First-principles data

Task: estimate the CCSD(T)//ωB97X-D3(BJ) result for the gas-phase dissociative electron attachment e⁻ + AsCl2(OiPr) → AsCl(OiPr)⁻ + Cl (remark: not checked against measurements).
Answer: thermodynamic threshold energy at 0 K 2.00 eV

Task: estimate the TASK on r2SCAN geometries result for BP (space group F-43m) doped with C to 2.7×10²¹ cm⁻³ (6.25% substitution of P) (neutral dopants in a periodic supercell, undoped r2SCAN lattice parameters, without SOC) (remark: the same calculation in HSE06 missed its lab check).
Answer: hole optical mass 0.404 m_e and bare plasma energy 3.02 eV

Q: What does one-shot HSE06 on r2SCAN+rVV10 orbitals and geometries give for a slab model of the orthorhombic Pca21 HfO$_{2}$ (111) surface (free-standing, 6 cation layers) (polar axis along c, 1×2 supercell (90 Å²) with 2 OH⁻ adsorbed on the positive surface and 2 H⁺ on the negative surface, 2 Al substituting for Hf and 1 oxygen vacancy, dopants in the outermost cation layer of the positive polar surface) (remark: not checked against measurements; includes a lasting rearrangement of the host)?
A: The solution energy relative to corundum and monoclinic HfO$_{2}$ is 0.170 eV per Al.

Task: estimate the binary-encounter-Bethe (BEB) theory on G0W0 levels//ωB97X-D3(BJ) result for gaseous WCpH2 (name: (cyclopentadienyl)dihydridotungsten) (remark: not checked against measurements; a ground state's spin is unsure).
Answer: total ionisation cross section σ$_{ion}$ for 50 eV electrons 18.4 Å², total ionisation cross section σ$_{ion}$ for 70 eV electrons 18.9 Å², total ionisation cross section σ$_{ion}$ for 100 eV electrons 18.1 Å², total ionisation cross section σ$_{ion}$ for 200 eV electrons 14.0 Å², total ionisation cross section σ$_{ion}$ for 500 eV electrons 8.12 Å² and total ionisation cross section σ$_{ion}$ for 1000 eV electrons 4.90 Å²

Q: What does r2SCAN ΔSCF give for a Ga atom (neighbours O at 1.85, 1.86, 2.06 and 2.11 Å; H at 1.62 Å; nearest metal In at 3.07 Å; 1.62 Å from the defect) at an O vacancy holding two H (charge 0; as two H on metals; the missing O was bonded to 3 In and 1 Ga; nearest metals Ga at 1.8 Å, In at 2.3 Å, In at 2.4 Å, In at 2.5 Å and In at 3.6 Å) in a-In–Ga–Zn–O with cation ratio In:Ga:Zn = 10:1:1 (remark: not checked against measurements; a learned potential made the glass; includes a lasting rearrangement of the glass)?
A: The Ga 2p core-level shift (CLS) from the mean Ga binding energy in the pristine film is -0.01 eV.

Q: What does PBEsol on HSE06 geometries give for the C$_{Si}$-S$_{C}$ associate in 4H-SiC (4H polytype, charge +1, spin 1/2, on the hexagonal site of C and the quasi-cubic site of Si, about Cs symmetry, nucleus: Si with 4 C at 1.87 to 1.89 Å, 2.61 Å from the atom with the most spin, mean of 2 alike) (remark: the isotropic part lacks core polarization)?
A: The ²⁹Si isotropic hf coupling (A$_{xx}$ + A$_{yy}$ + A$_{zz}$)/3 is -50.3 MHz and the anisotropic ²⁹Si hyperfine constant b (A∥ = a + 2b) is -2.40 MHz.

Task: estimate the RPBE result for a single Ti atom adsorbed on Rh(111) (remark: the same calculation in r2SCAN+rVV10 missed its lab check on barriers).
Answer: adatom migration barrier for hopping in the most favourable direction 0.282 eV

Task: estimate the rev-vdW-DF2//r2SCAN+rVV10 result for the reaction NH3 → NH2* + H* (dissociative adsorption) on bare α-quartz SiO2(0001), closed by siloxane bridges (1.44 nm² cell) (remark: not checked against measurements).
Answer: adsorption energy prior to reaction (negative values indicate binding) -0.21 eV and ΔE from the isolated reactants to the product at the lowest-energy site found -0.29 eV

Q: What does DFT-r2SCAN give for the Li$_{i}$ defect in NbSi$_{2}$ in P6$_{2}$22 (remark: not checked against measurements)?
A: The solution energy of Li relative to bulk Li is 2.38 eV.

Q: What does RPBE give for diffusion of silver in bulk copper (remark: the same calculation in r2SCAN missed its lab check)?
A: The Q$_{d}$, including any defect formation is 1.56 eV.

Q: What does DFT-PBEsol give for a random distribution of S on the Ru sublattice of Ru in P6$_{3}$/mmc (concentration of 3.1 per 100 host sites)?
A: The density of states at the Fermi level is 0.82 states/(eV atom).

Q: What does DFT-r2SCAN give for Pt on Al's site in InAl7N8 in Cm (an ordered alloy, on the 2a site with 4 N neighbours at a mean 1.91 Å) (remark: this charge state isn't settled)?
A: The nearest-neighbour Pt–N distance, charge state -1 is 2.14 angstrom and the platinum displacement from the lattice site in the -1 charge state is 0.16 angstrom.

Task: estimate the r2SCAN ΔSCF result for the N$_{O}$-Ta$_{Zr}$ associate in monoclinic ZrO$_{2}$ (charge 0, on the O site with 4 Zr at 2.15 to 2.27 Å, atom: O with 1 Ta at 1.98 Å and 2 Zr at 2.14 to 2.21 Å, 2.0 Å from the defect) (remark: such values missed their lab check).
Answer: O 1s binding energy shift with respect to the corresponding site in the pristine bulk 0.26 eV, O 1s XPS chemical shift vs. the mean of all oxygen sites in the defect-free crystal 0.04 eV, initial-state O 1s binding-energy shift with respect to the corresponding site in the pristine crystal 0.33 eV and final-state contribution to the O 1s core-level shift relative to the same site in the perfect crystal -0.07 eV

Q: What does HSE06 on r2SCAN geometries give for an O atom (bonded to 1 Ga and 2 Zn; 3.89 Å from the defect) at interstitial H (charge -1; as a hydroxyl; nearest metals Zn at 2.5 Å, Ga at 2.5 Å, Zn at 2.6 Å, Ga at 2.7 Å and Zn at 2.8 Å) in amorphous In-Ga-Zn oxide (In:Ga:Zn = 1:1:2) (remark: such values missed their lab check; a learned potential made the glass; metals trap two of the electrons, and in HSE06 such forms are almost never as stable as charge +1; includes a lasting rearrangement of the glass)?
A: The C_Q(¹⁷O) is 4.43 MHz.

Q: What does r2SCAN on HSE06 geometries give for the Sc$_{Al}$-V$_{Al}$ associate in wurtzite AlN (charge -2, spin 1/2, about C1 symmetry, nucleus: Al with 4 N at 1.88 to 1.90 Å, 4.6 Å from the atom with the most spin)?
A: The e²qQ/h of ²⁷Al is 2.14 MHz and the local spin population from Voronoi analysis is 0.004 electrons.

Task: estimate the ωB97M-V/SMD//B3LYP-D4 with no outer waters result for the aqueous equilibrium [V(H2O)6]³⁺ + C2H4O7P2⁴⁻ ⇌ [V(C2H5O7P2)(OH)(H2O)3]⁻ + 2 H2O (ligand, in any protonation state: 1-hydroxyethane-1,1-diphosphonate) (remark: this method missed its lab check; the method's mean absolute error on like measurements is 9.3 log units).
Answer: log10 of the stability constant at 25 °C 51.2 and Δ$_{r}$G° at 25 °C -292.5 kJ mol⁻¹

Q: What does HSE06-D3(BJ)//r2SCAN+rVV10 with a ωB97M-V cluster correction give for the etch step H2O2(g) → H2O (near the surface, with no covalent bond to it) + O (on the site's own Si and its neighbour Si), with the surface's Si-Si (the named bond) parted (the first reaction of H2O2 near the Si-Si chain bond of (*Si)(*SiH)2SiF) on hydrogen-terminated silicon (110) with one Si-H bond per top-layer atom (1.25 nm² surface cell) (remark: not checked against measurements)?
A: The pre-reaction adsorption energy (negative = favorable) is -0.27 eV and the ΔE (separated reactants → product) is -5.25 eV.

Q: What does PBEsol on rescaled r2SCAN geometries give for interstitial Cl diffusion in AlTiN$_{2}$ in I4$_{1}$/amd (in its equilibrium configuration Cl kicks out a host N atom and occupies its site) (remark: not checked against measurements; the small cell strains the interstitial, raising its energy; the small cell strains the saddle, raising its energy; a lower path may have been missed)?
A: The migration energy for three-dimensional diffusion excluding zero-point energy is 3.98 eV and the activation energy for three-dimensional migration including r2SCAN zero-point energy is 3.98 eV.

Q: What does r2SCAN with HSE06 band edges give for the Mn$_{Bi}$ defect in ferroelectric Ta$_{2}$Bi$_{2}$SrO$_{9}$ (remark: a further charge may be stable; this method missed its lab check)?
A: The most positive stable charge is 4 e and the lowest thermodynamically stable charge state is -1 e.

Task: estimate the r2SCAN on r2SCAN+rVV10 geometries result for an unsupported (100) thin film of β-phase (C2/m) Ga$_{2}$O$_{3}$ with a thickness of 6 cation layers (Miller indices referred to a 12.2 × 3.0 × 5.8 Å cell, 2×1 surface cell, 5 H$_{2}$O adsorbed per 35 Å² cell on each surface) (remark: not checked against measurements).
Answer: ΔE vs. bulk β (C2/m) and free H$_{2}$O, 0 K -168.8 meV per cation

Q: What does ωB97X-D3(BJ) give for the addition reaction MoOCl$_{3}$ + BCl$_{3}$ → Mo(BCl$_{2}$O)Cl$_{4}$ in the gas phase?
A: The product B-Cl distance for the bond that was broken is 4.28 angstrom, the residual B···Cl Mayer bond order in the product after cleavage of that bond is 0.00, the Mo-Cl distance in the product (new bond) is 2.22 angstrom, the Mayer bond order of the product's new molybdenum–chlorine bond is 1.20, the B-O distance in the product (new bond) is 1.35 angstrom and the Mayer bond order of the product's new boron–oxygen bond is 1.28.

Task: estimate the HSE06 on r2SCAN geometries result for an In atom (bonded to 5 O; 2.74 Å from the defect) at interstitial H (charge +1; as a hydroxyl; nearest metals In at 2.6 Å, Zn at 2.6 Å, In at 2.7 Å, In at 2.7 Å and In at 3.0 Å) in indium zinc oxide (amorphous, 2 In per 1 Zn) (remark: such values missed their lab check, which had only other elements; a learned potential made the glass; includes a lasting rearrangement of the glass).
Answer: ¹¹⁵In quadrupolar coupling constant C_Q -235 MHz

Q: What does harmonic transition-state theory on rev-vdW-DF2 give for CH$_{2}$C(C)O* → CH$_{2}$CC* + O*, Al/Cu-terminated η2-CuAl(001), axes b < c < a (remark: this method missed its lab check on barriers; the surface itself rearranges)?
A: The log10 of the forward rate constant in s⁻¹ at 200 °C is 0.7, the log10 of the forward rate constant in s⁻¹ at 300 °C is 2.9, the log10 of the forward rate constant in s⁻¹ at 400 °C is 4.5 and the log10 of the reverse rate constant in s⁻¹ at 300 °C, per site at unit coverages is 1.6.

Q: What does G0W0@ωB97X-D3(BJ)//ωB97X-D3(BJ) give for gaseous Zr(NHMe)4 (name: tetrakis(methylamido)zirconium) (remark: not checked against measurements)?
A: The E$_{B}$ of occupied level 1 (numbered from the HOMO, degenerate levels grouped) is 8.2 eV, the E$_{B}$ of occupied level 2 (numbered from the HOMO, degenerate levels grouped) is 8.8 eV, the E$_{B}$ of occupied level 3 (numbered from the HOMO, degenerate levels grouped) is 11.3 eV, the E$_{B}$ of occupied level 4 (numbered from the HOMO, degenerate levels grouped) is 13.6 eV, the E$_{B}$ of occupied level 5 (numbered from the HOMO, degenerate levels grouped) is 13.9 eV and the E$_{B}$ of occupied level 6 (numbered from the HOMO, degenerate levels grouped) is 14.4 eV.